First-principles data

Ti6C3N2 in C2/m | PET-MAD-S 1.6 (machine-learned potential) | formation energy -1.4 eV per atom
Li4Sr4Bi3Sb in I4mm | PET-MAD-S 1.6 (machine-learned potential) | formation energy -1.0 eV per atom
SnMgAt4 in C2/m, monoclinic | r2SCAN+D3(BJ) | formation energy -0.9 eV per atom
Ni5Ba6O15 in R32, rhombohedral | SCAN+rVV10 (remark: doubtful: it includes the strain energy of another functional's geometry) | formation energy -2.2 eV per atom
Mo5V2 in C2/m, monoclinic | LDA (remark: doubtful: it includes the strain energy of another functional's geometry) | formation energy -0.1 eV per atom
CuBO2 in I-42d, tetragonal | SevenNet-0+D3(BJ) (machine-learned potential) | formation energy -1.5 eV per atom
AuCuAg4N2Te8 in P-4, tetragonal | vdW-DF3-opt1 | formation energy 0.4 eV per atom
SnCSi8 in Cm | WC (remark: doubtful: it includes the strain energy of another functional's geometry) | formation energy 0.2 eV per atom
In2Se5 in I4/m, tetragonal | PET-MAD-S 1.6 (machine-learned potential) | formation energy -0.4 eV per atom
AlCs2H5 in P4/mmm, tetragonal | SevenNet-l3i5 (machine-learned potential) | formation energy -0.2 eV per atom
1T-Ta2CS2 in P-3m1 | rVV10 | formation energy -1.0 eV per atom
W2RuIr in C2/m | r²SCAN | formation energy -0.1 eV per atom
GaScRbF7 in Amm2, orthorhombic | r²SCAN | formation energy -3.5 eV per atom
InBaAs in Pnma, orthorhombic | HSE06 (remark: doubtful: it includes the strain energy of another functional's geometry) | formation energy -0.9 eV per atom
Zn8Pd6IrCo in I4/mmm, tetragonal | optB88-vdW (remark: doubtful: it includes the strain energy of another functional's geometry) | formation energy -0.4 eV per atom
Al5Ni4Ru in C2/m, monoclinic | MACE-MPA-0 (machine-learned potential) | formation energy -0.7 eV per atom